We ran MACE-MPA-0 (machine-learned potential) on the Cu(Cd) defect in Sc2CdS4 in I41/amd (1 out of 4) and found that its substitutional energy is 0.9 eV.
We ran MACE-MPA-0 (machine-learned potential) on Pb substituting for Sb (site 2 of 2) in hexagonal GeSb4Te7 in P-3m1 (1 in 16) (remark: doubtful: it includes the strain energy of another functional's geometry) and found that its substitutional energy is -0.4 eV.
When Hg substituting for Al in MgAlB4 in Immm (1 in 4) is calculated with LDA (remark: doubtful: it includes the strain energy of another functional's geometry), the substitutional energy is 3.3 eV.
When the As(Se) defect in SbSeI in P21/c (1 out of 12) is calculated with PET-OMAD-S+D3(BJ) (machine-learned potential), the substitutional energy is 1.0 eV.
We ran PW91 on the Cl(S) defect in pyrite-type OsS2 in Pa-3 (1 out of 32) (remark: doubtful: it includes the strain energy of another functional's geometry) and found that its substitutional energy is 1.2 eV.
When Hg substituting for Al (next to 4 P) in Al4P3As in Amm2 (under -1.2% of biaxial strain in the (001) plane, 1 in 16) is calculated with PBE (remark: doubtful: it includes the strain energy of another functional's geometry), the substitutional energy is 2.3 eV.
When the Zn(Fe) defect in C15 HfFe2 in Fd-3m (1 out of 16) is calculated with r2SCAN (remark: doubtful: it includes the strain energy of another functional's geometry), the substitutional energy is 0.7 eV.
We ran SevenNet-0 (machine-learned potential) on the As(S) defect (next to 3 Sn) in ZrSn3S8 in R-3m (1 out of 16) and found that its substitutional energy is 1.0 eV.